First-principles data

According to RPBE//rev-vdW-DF2, the elementary step CH2OH* + * → CH2* + OH* on Co(0001) (remark: not checked against measurements) has a reaction energy E_rxn, non-interacting separate adsorbates of -0.72 eV.
According to r2SCAN-D4//ωB97X-D3(BJ), the gas-phase dissociative electron attachment e⁻ + SnCl2(OEt) → SnCl2⁻ + OEt (remark: not checked against measurements; a structure keeps a stray imaginary mode) has a thermochemical onset at 0 K of -0.32 eV.
According to r2SCAN ΔSCF on r2SCAN+rVV10 geometries, a C atom (bonded to H and 2 C; one of 5 alike) of intact adsorbed aniline on amorphous HfO2 with 6.7 OH per nm² (coverage 0.84 per nm²) (remark: not checked against measurements; one small patch, and a learned potential made the glass) has a core-level C 1s binding-energy shift (relative to C bonded to H and 2 C in gaseous aniline, 1.39 and 1.40 Å from its heavy neighbours) of -0.40 eV, an initial-state part of the C 1s shift (relative to C bonded to H and 2 C in gaseous aniline, 1.39 and 1.40 Å from its heavy neighbours) of 0.66 eV and a final-state (screening) part of the C 1s shift (relative to C bonded to H and 2 C in gaseous aniline, 1.39 and 1.40 Å from its heavy neighbours) of -1.06 eV.
At the r2SCAN+rVV10 level, barium-doped Hf0.5Zr0.5O2 in the polar Pca2_1 phase, Ba on 3.12% of cation sites with compensating V_O on 1.56% of O sites (film orientation (001), biaxial strain -2%, alloy model: one Zr16Hf15BaO63 SQS, domain state: single, tensor axes: 1 = long axis, 3 = P direction from the fluorite reference) (remark: functionals disagree widely) shows a frozen-ion piezoelectric constant e33 of 0.63 C m⁻² and an e33 (internal-strain contribution) of -1.61 C m⁻².
At the transition-state theory on rev-vdW-DF2//r2SCAN+rVV10 level, the reaction Mo(CO)6 → Mo(CO)5* + CO* (with further changes of bonds) on bare C54-TiSi2(001) slab (1.57 nm² supercell, gas pressure 10 Pa) (remark: this method missed its lab check on sticking probabilities; includes a rearrangement of the surface; other bonds change too; the adsorbed molecule has a nearly broken bond; the product can fall back, so it assumes a further step that takes 1 s; the slab has a lower form) shows a log10 of the net rate per site in s⁻¹ at 150 °C, ignoring competing reactions of 3.3, a log10 of the net rate per site in s⁻¹ at 250 °C, ignoring competing reactions of 2.5, a log10 of the net rate per site in s⁻¹ at 350 °C, ignoring competing reactions of 1.9 and a log10 of the net rate per site in s⁻¹ at 450 °C, ignoring competing reactions of 1.5.
At the LAK ΔSCF on r2SCAN geometries level, an In atom (neighbours O at 2.02, 2.09, 2.21, 2.30, 2.32 and 2.34 Å; nearest metal Ga at 3.04 Å; 2.71 Å from the defect) at interstitial H (charge +1; as a hydroxyl; nearest metals In at 2.3 Å, In at 2.6 Å, In at 2.7 Å, In at 2.7 Å and Ga at 3.0 Å) in amorphous indium gallium zinc oxide with an atomic ratio of In:Ga:Zn = 2:2:1 (remark: not checked against measurements; a learned potential made the glass; includes a lasting rearrangement of the glass; without the cell's charged background, about 0.2 eV higher per unit of positive charge) shows an In 3d BE shift vs. mean In BE of the defect-free film of 0.08 eV.
At the HSE06 ΔSCF on r2SCAN+rVV10 geometries level, an F atom (bonded to Ti; accepting an H bond from N; one of 2 alike) of intact adsorbed TiF4 on β-Si3N4(0001) surface with 6.0 NH2 and 6.0 NH groups per nm² (0.67 nm⁻² coverage) (remark: not checked against measurements) shows a ΔBE(F 1s) vs. F bonded to Ti in TiF4(g) of -3.60 eV.
At the r2SCAN on r2SCAN+rVV10 geometries level, a Hf atom (in Cl3Hf; bonded to 3 Cl, and to 4 Si and 3 Co of the surface) of reacted HfCl4 (split into Cl3Hf (on Co and Si) and Cl (on Co and Si)) on (111)-oriented CoSi2 with a bare surface ending in the atomic planes Si, Co, Si (0.91 nm⁻² coverage) (remark: other products may be lower) shows a Hf Bader charge (ground state) of 2.01 e, a Bader charge of Hf with the core hole (hole charge included) of 1.64 e and an increase in the adsorbate's Bader electron population with the core hole (an overestimate of the charge transfer) of 1.24.
According to r2SCAN on HSE06 geometries, the gold-carbon pair (Au_Si–C_Si) in silicon (charge -1, spin 1, about C3v symmetry, nucleus: Si with 3 Si at 2.35 Å and 1 Au at 2.47 Å, 2.47 Å from the atom with the most spin, mean of 3 alike) (remark: the isotropic part lacks core polarization) has a ²⁹Si Fermi contact term of -94.4 MHz and a silicon-29 dipolar hyperfine coupling constant (A∥ − A_iso)/2 of -13.9 MHz.
According to ωB97M-V//ωB97X-D3(BJ), the dissociation of rearranged MoSCl4⁺ into MoCl4 and S⁺ in the gas phase (remark: not checked against measurements; unsure, as CCSD(T) disagrees) has a dissociation energy D_0 of 3.92 eV.
According to r2SCAN+rVV10, one Y atom on free-standing monolayer 1H-MoSe2 with one Mo vacancy (where it lands) (remark: this method missed its lab check) has an out-of-plane distance from the center plane of the sheet of 2.97 Å.
At the r2SCAN+rVV10 level, Co substitutional at the Mo site of freestanding single-layer 2H-MoSe2 shows an equilibrium charge state at midgap of 0.00 e.
At the RPBE//rev-vdW-DF2 level, loss of one H atom from adsorbed H2O to the surface, forming OH* and H*, on Al-terminated CuAl2(001) (θ phase) shows an E_a from the adsorbed reactant of 0.38 eV and a saddle-point energy with respect to the gaseous reactant of 0.09 eV.
At the harmonic transition-state theory on rev-vdW-DF2 level, the fragmentation Ta(HCl)(NH2)Cl(a) → Ta(NH2)Cl(a) + HCl(a) on (10-11)-oriented ε-TaN with nitrogen termination (remark: this method missed its lab check on barriers; a reactant or product has no intact minimum; further bonds break past the saddle) shows a log10 k_f(200 °C) in s⁻¹ of 7.0, a log10 k_f(300 °C) in s⁻¹ of 8.0 and a log10 k_f(400 °C) in s⁻¹ of 8.7.
At the HSE06 on r2SCAN+rVV10 geometries level, polar orthorhombic (Pca21) HfO2 with Al on 12.5% of the cation sites and compensating vacancies on 3.12% of the O sites, with the dopants filling adjacent cation planes in turn, normal to the polar phase's b axis (stress-free, Hf28Al4O62 cell, uniform polarization reversal with oxygen crossing the cation planes, through Pbcm) shows a theoretical bandgap (at the transition state) of 5.5 eV.
According to rev-vdW-DF2//r2SCAN+rVV10, the reaction HfCp(OMe)3 → C8H13HfO3* + H* (by C-H scission; HfCp(OMe)3 = (cyclopentadienyl)trimethoxohafnium) at a full inhibitor layer of bis(dimethylamino)dimethylsilane (bound by SiMe2(NMe2)2 → SiC6H17N2* + ½ H2; 1.9 per nm²) on bare Ru(0001) (1.57 nm² cell) (remark: not checked against measurements) has a reaction energy from the separated reactants to the adsorbed products of 0.03 eV.
At the r2SCAN on r2SCAN+rVV10 geometries level, the reaction Si-N + NH3 → Si-NH2 + H-N of one molecule with one Si-N bond in hydrogenated a-SiCN containing 21 atom % H (Si46N32C26H28 supercell) (at one 1.79 Å bond picked for a low transition state and for a low product, with the attacked Si bonded to 1 H and 3 N, and the leaving N to 3 Si at angles of 89° and 120° to the bond) (remark: not checked against measurements; the glass is a bond-switching model; this glass's gap and easiest reactions may be those of defects) shows a ΔE(free molecule + empty glass → pre-reaction complex) of 0.46 eV.
According to PBEsol on rescaled r2SCAN geometries, a freestanding 0.72-nm-thick (100)-oriented thin film of cubic nickel monoaluminide (Pm-3m) (5 atomic planes, Al termination on each side, ordered Cl adsorption on the top surface at 6.1 atoms nm⁻², [010] transport at 300 K) (remark: not checked against measurements) has a G_ball/W of 7.47 G₀/nm, a ballistic conductance per unit area of 0.809 ×10¹⁵ S/m², an area-normalized ballistic conductance relative to bulk of 0.813 and an electrical conductivity normalized to the bulk value for the same constant relaxation time of 0.870.
At the B2GP-PLYP-D3(BJ)//ωB97X-D3(BJ) level, the EI fragmentation VO(NH2)2 + e⁻ → [NH2]⁺ + VO(NH2) + 2e⁻ (gas phase) (remark: not checked against measurements) shows a thermochemical onset at 0 K of 15.35 eV.
According to ωB97M-V//ωB97X-D3(BJ), H atom elimination upon electron attachment to isolated GaH3(NH3) yielding GaH2(NH3)⁻ as fragments held weakly together (remark: not checked against measurements) has a thermochemical onset at 0 K of 2.77 eV.
According to CCSD(T)//ωB97X-D3(BJ), gaseous IrOCl4 (name: tetrachlorooxoiridium) (remark: not checked against measurements; spin-contaminated) has a negative-ion vertical detachment energy of 4.97 eV.
At the r2SCAN+rVV10//rev-vdW-DF2 level, the bond scission of adsorbed MoOF3 that gives MoF3* and O* on molybdenum (110) (remark: the same calculation in rev-vdW-DF2 missed its lab check; the saddle has no imaginary mode on a rigid slab; an earlier saddle may be higher) shows an E_a from the adsorbed reactant of 0.34 eV.
According to r2SCAN with HSE06 band edges, ruthenium in an interstitial position in indium nitride (μ_Ru − μ_Ru(elemental) = -0.97 eV) (remark: an unsure finite-size correction; a lower state may be missing; not checked against measurements) has a defect formation energy ΔH_D,q (q = +4, E_F = E_V) of 2.75 eV, a defect formation energy ΔH_D,q (q = +3, E_F = E_V) of 2.79 eV, a defect formation energy ΔH_D,q (q = +2, E_F = E_V) of 3.23 eV and a midgap formation energy of 3.81 eV.
According to r2SCAN meta-GGA, lithium on the beryllium site in wurtzite beryllium oxide (P6_3mc) (in the q = -1 charge state) has an off-center displacement of Li of 0.01 Å.
At the transition-state theory on r2SCAN+rVV10 level, the reaction Hf(NMe2)4 → C8H23HfN4* + H* (by C-H scission; Hf(NMe2)4 = tetrakis(dimethylamido)hafnium) at a full inhibitor layer of 1,3-dimethylimidazol-2-ylidene (bound by IMe → C5H7N2* + ½ H2; 3.4 per nm²), less one molecule per cell, on clean (111) surface of copper (1.48 nm² supercell, gas pressure 10 Pa) (remark: not checked against measurements; from a constrained structure, not a true saddle; its electronic state is in doubt; the inhibitors move aside, over an unknown barrier; with estimated vibrations) shows an Arrhenius E_a of the reaction from the adsorbed state at 250 °C of 1.50 eV, a log10 of the forward prefactor in s⁻¹ at 250 °C, with the adsorbed state as the initial state of 9.9, a log10 of the forward rate constant from the adsorbed state (s⁻¹) at 250 °C of -4.5 and a log10 γ (γ = reaction probability per collision) at 250 °C of -14.3.
At the PBE0-D3(BJ) level, the gas-phase reaction SiMe3(NEt2) → SiHMe3 + EtN=CHMe (remark: not checked against measurements) shows a 298 K reaction enthalpy of 132.6 kJ/mol and a ΔS(298 K, 1 bar) for the reaction of 177 J/(mol K).
At the HSE06 hybrid DFT level, polar orthorhombic (Pca21) ZrO2 with Sr on 6.25% of the cation sites and compensating vacancies on 3.12% of the O sites, with the dopants filling adjacent cation planes in turn, normal to the polar phase's c axis (stress-free, Zr30Sr2O62 cell, single domain, axis 1 the long one and 3 along the polarization as counted from fluorite) (remark: not checked against measurements) shows a piezoelectric coefficient d31 of -1.2 pm/V, a piezoelectric coefficient d32 of -5.3 pm/V, a piezoelectric coefficient d15 of -3.8 pm/V and a piezoelectric coefficient d24 of 7.6 pm/V.
At the transition-state theory with Eckart tunneling on ωB97M-V//ωB97X-D3(BJ) level, the gas-phase silylation Rh(acac)(cod) + SiH4 → Rh(SiH3)(cod) + Hacac (Hacac: acetylacetone (enol), acac: acetylacetonate, cod: 1,5-cyclooctadiene) (remark: not checked against measurements) shows a base-10 logarithm of the high-pressure-limit probability of reaction per collision at 100 °C of -18.3, a base-10 logarithm of the high-pressure-limit probability of reaction per collision at 200 °C of -15.1, a base-10 logarithm of the high-pressure-limit probability of reaction per collision at 300 °C of -13.0 and a base-10 logarithm of the high-pressure-limit probability of reaction per collision at 400 °C of -11.5.
At the LAK on r2SCAN geometries level, GaAs (F-43m) with Se replacing 3.12% of the As atoms (6.9×10²⁰ cm⁻³) (regularly spaced neutral dopants, constrained to the pristine r2SCAN cell, no SO coupling) (remark: the same calculation in HSE06 missed its lab check; the sampled k-points may miss some valleys) shows an ε_F − ε_v of 1.975 eV, an optical band gap widening of 0.612 eV, a m*_opt (electrons) of 0.219 mₑ and an unscreened Drude plasma energy of 2.08 eV.
At the r2SCAN meta-GGA level, an O atom (bonded to 1 In and 2 Zn; 2.68 Å from the defect) at an O vacancy holding two H (charge 0; as two H on metals; the missing O was bonded to 1 In, 1 Ga and 1 Zn; nearest metals Ga at 1.7 Å, Zn at 1.8 Å, In at 2.7 Å, Zn at 2.8 Å and In at 3.5 Å) in amorphous InGaZnO4 of low density (5.24 g/cm³) (remark: such values missed their lab check; a learned potential made the glass) shows an oxygen-17 quadrupolar coupling C_Q of 4.95 MHz and an asymmetry parameter η of the electric field gradient tensor of 0.48.
According to LAK on r2SCAN geometries, an O atom (bonded to 2 In and 1 Zn at 1.87 to 2.13 Å) in amorphous indium zinc oxide with an atomic In:Zn ratio of 1:1 (melt-quench model no. 4, without defects) (remark: such values missed their lab check; a learned potential made the glass) has an oxygen-17 quadrupolar coupling C_Q of 2.88 MHz.
According to optB88-vdW//rev-vdW-DF2, the reaction AlH2(CH3)* → AlH2* + CH3* on Al-terminated RuAl(100) (remark: this method puts whole depositions too far uphill) has a reaction energy E_rxn, non-interacting separate adsorbates of 0.43 eV.